Simulation summary

BPSG with an atomic ratio B:P:Si = 3:2:14 (modeled as Si$_{28}$B$_6$P$_4$O$_{75}$), reaction P-O + HBr → P-Br + H-O of one molecule with one P-O bond, at one 1.56 Å bond picked for a low transition state, with the attacked P bonded to 4 O, and the leaving O to 1 B and 1 P at an angle of 110° to the bond, at the transition state
functional: r²SCAN+rVV10
remark: the glass is a bond-switching model; other bonds change too; the highest of 3 saddles; a higher saddle may lie on the way
Bader charge of the attacked P: 3.24 e
Bader charge of the leaving O: -1.38 e
Bader charge of the molecule's Br: -0.28 e
Bader charge of the transferred H: 0.63 e

phosphosilicate glass with one P to eight Si (modelled as Si32P4O74), reaction P-O + H2S → P-SH + H-O of one molecule with one P-O bond, at one 1.59 Å bond picked for a low transition state and for a low product, with the attacked P bonded to 4 O, and the leaving O to 1 P and 1 Si at an angle of 136° to the bond, before the molecule comes
functional: r²SCAN+rVV10
remark: the glass is a bond-switching model
Bader charge of the attacked P: 3.76 e
Bader charge of the leaving O: -1.60 e